First-principles data

| Formula | Space group | Theory | Computed minimum direct energy gap [eV] | Direction-averaged hole mass mh (harmonic mean) [m_e] |
|---|---|---|---|---|
| AuAlSe2 | I-42d, tetragonal | HSE | 1.170 | 0.348 |